Computed values

HSE06 hybrid DFT predicts that a Li atom occupying a Ga lattice site adjacent to H at an interstitial site (Li_Ga–H_i) in α-gallium nitride (charge +1, spin 1, about Cs symmetry, nucleus: Ga with 4 N at 1.91 to 1.99 Å and 1 Li at 2.59 Å, 1.99 Å from the atom with the most spin, mean of 2 alike) (remark: the isotropic part lacks core polarization) has a ⁶⁹Ga isotropic hyperfine coupling of -50.4 MHz and a ⁶⁹Ga anisotropic hyperfine parameter b (A∥ = a + 2b) of 1.68 MHz.

HSE06 hybrid DFT gives a Be atom occupying a Ga lattice site adjacent to an In atom occupying a Ga lattice site (BeGa–InGa) in β-gallium oxide in C2/m (charge +1, spin 1, on the Ga site with 4 O at a mean 1.84 Å and the Ga site with 6 O at a mean 2.00 Å, about C1 symmetry, nucleus: Ga with 6 O at 1.91 to 2.11 Å, 4.19 Å from the atom with the most spin) (remark: the isotropic part lacks core polarization) a ⁶⁹Ga isotropic hyperfine coupling of -16.4 MHz and a ⁶⁹Ga anisotropic hyperfine parameter b (A∥ = a + 2b) of -0.17 MHz.